r2SCAN+rVV10 + harmonic transition-state theory on rescaled r2SCAN geometries and vibrations gives interstitial sulfur (S_i) diffusion in cubic TiN (titanium nitride) (Fm-3m, cubic) (host N pushed off its site and replaced by S in the relaxed initial state) (remark: not checked against measurements; the small cell strains the interstitial, raising its energy; the small cell strains the saddle, raising its energy; most of the impurity would be trapped at vacancies, so a measured diffusivity would be lower) a log10 of the diffusivity in m²/s (100 °C) of -46.8, a log10 of the diffusivity in m²/s (400 °C) of -28.9, a log10 of the diffusivity in m²/s (800 °C) of -20.7, an activation energy of diffusion (Arrhenius slope at 400 °C) of 2.96 eV and a log10 of the diffusion prefactor D0 in m²/s (400 °C) of -6.8.

PBEsol + harmonic transition-state theory on rescaled r2SCAN geometries and vibrations predicts that interstitial phosphorus (P_i) diffusion in cubic Mo (molybdenum) (Im-3m, cubic) (remark: not checked against measurements; the barrier differs much at the rougher settings that chose the path; most of the impurity would be trapped at vacancies, so a measured diffusivity would be lower) has a log10 of the diffusivity in m²/s (100 °C) of -10.7, a log10 of the diffusivity in m²/s (400 °C) of -9.2, a log10 of the diffusivity in m²/s (800 °C) of -8.5, an activation energy of diffusion (Arrhenius slope at 400 °C) of 0.25 eV and a log10 of the diffusion prefactor D0 in m²/s (400 °C) of -7.3.